First-principles data

zinc blende AsGa, Te-Ga pair (Te_{As}–Ga_{As}), energetically preferred configuration in each charge state by HSE06 hybrid DFT -> ΔEf (q = -1, EF = E_VBM) at a hydrostatic volume change ΔV/V0 = -1.5% 124 meV, ΔEf (q = -1, EF = E_VBM) at a hydrostatic volume change ΔV/V0 = +1.5% -124 meV, formation energy shift for q = -1 at EF = EV under -2% in-plane biaxial strain on (001), energetically preferred orientation 94 meV, formation energy shift for q = -1 at EF = EV under +2% in-plane biaxial strain on (001), energetically preferred orientation -340 meV, formation energy at -1% strain under [110] uniaxial stress relative to the unstrained crystal, charge state -1, energetically most favourable orientation, Fermi level at the valence band maximum -17 meV, formation energy at +1% strain under [110] uniaxial stress relative to the unstrained crystal, charge state -1, energetically most favourable orientation, Fermi level at the valence band maximum -82 meV
amorphous indium gallium zinc oxide with an atomic ratio of In:Ga:Zn = 3:2:1, O atom (bonded to 4 In at 2.07 to 2.32 Å), sample 3, generated by quenching, no defect introduced by LAK on r²SCAN geometries (remark: such values missed their lab check; a learned potential made the glass) -> ¹⁷O QCC (C_Q) 2.54 MHz